We ran HSE06-D3(BJ)//r2SCAN+rVV10 on the etch step (*O)4Si + HF(g) → (*O)3SiF + *OH (HF breaking the Si-O back bond) on bare α-quartz SiO2(0001), closed by siloxane bridges (1.44 nm² cell) (remark: not checked against measurements) and found that its binding energy of the reactant on the surface before reaction (negative if bound) is -0.23 eV and its E(product) − E(separated reactants) is 1.19 eV.

We ran r2SCAN+rVV10 on the reaction Si2H6(g) + H* → SiH3* + SiH4(g) (exchange with a surface group; the two bonds swap partners) at a surface Ge atom next to Ge on H-covered Si(001)-2×1 (2.36 nm² cell) (remark: not checked against measurements) and found that its pre-reaction adsorption energy, negative when bound is -0.33 eV, its reaction energy with both reactants and products at infinite separation is -0.41 eV, its E_rxn with the gaseous product still adsorbed, relative to the separated reactants is -0.61 eV and its desorption energy of the gas-phase product is 0.20 eV.

When the ligand transfer F* + AlCl(CH3)2 → CH3* + AlFCl(CH3), which hands CH3 to a top Ga atom (originally bonded to 3 F and 2 O; already with 1 CH3 in place of as many F) on fluorinated β-Ga2O3(010) with 11.6 F/nm² (1.37 nm² cell) is calculated with HSE06-D3(BJ)//r2SCAN+rVV10 (remark: not checked against measurements; the surface is metastable, as it has a lower form), the binding energy of the reactant on the surface before reaction (negative if bound) is -1.93 eV and the energy change from the separated reactants to the products as adsorbed, desorption not included is -0.63 eV.

We ran r2SCAN+rVV10 on the etch step (*Si)2(*SiCl)SiCl + CF2(g) → (*Si)(*SiCl)SiCl-CF2-*Si (CF2 inserting into the Si-Si back bond) on Si(100)-2×1 with the dangling bond of every dimer atom saturated by one Cl (1.18 nm² cell) (remark: not checked against measurements) and found that its initial-state adsorption energy E_ad (negative for binding) is -0.11 eV and its E(product) − E(separated reactants) is -1.50 eV.

When the reaction O-H* + HfCl4 → O-HfCl3* + HCl (first ligand exchange) on amorphous Al2O3 with 7.2 OH groups per square nanometer (1.11 nm² cell) is calculated with rev-vdW-DF2//r2SCAN+rVV10 (remark: not checked against measurements; one patch of a glass that a learned potential made; other bonds change too), the pre-reaction adsorption energy, negative when bound is -2.13 eV, the reaction energy with both reactants and products at infinite separation is -1.12 eV, the E_rxn with the gaseous product still adsorbed, relative to the separated reactants is -1.34 eV and the desorption energy of the gas-phase product is 0.22 eV.

We ran rev-vdW-DF2//r2SCAN+rVV10 on the reaction SiH3CH3(g) → SiH2CH3* + H* (dissociative adsorption) at the two atoms of one dimer (bare Ge and bare Ge) on otherwise H-passivated Ge(001)-2×1 surface (2.56 nm² cell) (remark: not checked against measurements) and found that its pre-reaction adsorption energy, negative when bound is -0.44 eV and its energy of the product relative to the separated reactants is -1.36 eV.

We ran rev-vdW-DF2//r2SCAN+rVV10 on the reaction N-H* + Ti(OiPr)4 → N-Ti(OiPr)3* + iPrOH (first ligand exchange) on β-Si3N4(0001) with 6.0 NH2 and 6.0 NH per nm² (1.50 nm² cell) (remark: not checked against measurements) and found that its pre-reaction adsorption energy, negative when bound is -0.82 eV, its reaction energy with both reactants and products at infinite separation is 0.12 eV, its reaction energy from separated reactants to separated products, best site found is 0.01 eV, its E_rxn with the gaseous product still adsorbed, relative to the separated reactants is -0.29 eV and its desorption energy of the gas-phase product is 0.41 eV.

We ran rev-vdW-DF2//r2SCAN+rVV10 on the reaction H(g) + Cl* → HCl(g) (abstraction by a radical) at a surface Si atom on 4H-SiC(11-20) with H on all other sites (a neighbouring C bears H, 1.07 nm² cell) (remark: not checked against measurements) and found that its pre-reaction adsorption energy, negative when bound is -0.08 eV, its reaction energy with both reactants and products at infinite separation is 0.08 eV, its E_rxn with the gaseous product still adsorbed, relative to the separated reactants is -0.08 eV and its desorption energy of the gas-phase product is 0.16 eV.

We ran rev-vdW-DF2//r2SCAN+rVV10 on the ligand transfer O* + TiF4 → O-TiF3* + F*, which hands F to a top Hf atom (originally bonded to 5 O) on clean amorphous HfO2 surface (1.19 nm² cell) (remark: not checked against measurements; a ligand has nearly transferred in the adsorbed state; one patch of a glass that a learned potential made) and found that its binding energy of the reactant on the surface before reaction (negative if bound) is -2.72 eV.

When the etch step CH3Cl(g) → CH3 (on 1 Pd) + Cl (on 3 Pd) (CH3Cl breaking its C-Cl bond) on Pd(111) at zero adsorbate coverage (1.05 nm² cell) is calculated with rev-vdW-DF2//r2SCAN+rVV10 (remark: not checked against measurements; its electronic state is in doubt), the binding energy of the reactant on the surface before reaction (negative if bound) is -0.52 eV and the E(product) − E(separated reactants) is -1.27 eV.

We ran RPBE//r2SCAN+rVV10 on the etch step CH3Cl(g) → CH3 (on 1 Si) + Cl (on 1 Si) (CH3Cl breaking its C-Cl bond) on bare NiSi(010) slab (Miller indices referred to the Pnma cell with b shortest) (1.13 nm² cell) (remark: not checked against measurements; the surface is metastable, as it has a lower form) and found that its binding energy of the reactant on the surface before reaction (negative if bound) is 0.07 eV and its E(product) − E(separated reactants) is -2.11 eV.

When the reaction H2O(g) → OH* + H* (dissociative adsorption; OH goes to the Al atom and H to the N atom) at two bonded surface atoms (bare Al and bare N) on clean AlN(11-20) surface (1.07 nm² cell) is calculated with HSE06-D3(BJ)//r2SCAN+rVV10 (remark: not checked against measurements), the pre-reaction adsorption energy, negative when bound is -1.92 eV and the best-site reaction energy, separated reactants to product (best of the sites found) is -2.18 eV.

We ran RPBE//r2SCAN+rVV10 on the reaction AlMe3 → AlMe2* + Me* (dissociative adsorption) on W(110) surface, no adsorbates or surface termination groups (1.13 nm² cell) (remark: not checked against measurements) and found that its pre-reaction adsorption energy, negative when bound is -0.54 eV and its energy of the product relative to the separated reactants is -1.24 eV.

When the reaction O-Hf(NEtMe)3* + H2O → O-Hf(NEtMe)2(OH)* + HNEtMe (co-reactant's ligand exchange; following O-H* + Hf(NEtMe)4 → O-Hf(NEtMe)3* + HNEtMe; the grafted Hf is bonded to one O and one OH of the surface) on hydroxylated h-La2O3(0001) with 10.0 OH/nm² (1.20 nm² cell) is calculated with rev-vdW-DF2//r2SCAN+rVV10 (remark: not checked against measurements), the pre-reaction adsorption energy, negative when bound is -0.78 eV, the reaction energy with both reactants and products at infinite separation is -0.52 eV, the E_rxn with the gaseous product still adsorbed, relative to the separated reactants is -1.04 eV and the desorption energy of the gas-phase product is 0.51 eV.

We ran HSE06-D3(BJ)//r2SCAN+rVV10 with a ωB97M-V cluster correction on the reaction BH3(g) → BH2* + H* (dissociative adsorption; BH2 goes to the Sn atom and H to the Ge atom) at the two atoms of one dimer (bare Ge and bare Sn) on otherwise H-passivated Ge(001)-2×1 surface (2.56 nm² cell) (remark: not checked against measurements) and found that its pre-reaction adsorption energy, negative when bound is -1.08 eV and its energy of the product relative to the separated reactants is -1.32 eV.

We ran r2SCAN+rVV10 on the etch step CH3F(g) → CH3 (on 1 O) + F (on 1 Sn) (CH3F breaking its C-F bond) on bare rutile SnO2(110) (1.29 nm² cell) (remark: not checked against measurements; sensitive to the slab's thickness) and found that its initial-state adsorption energy E_ad (negative for binding) is -0.94 eV and its E(product) − E(separated reactants) is -2.29 eV.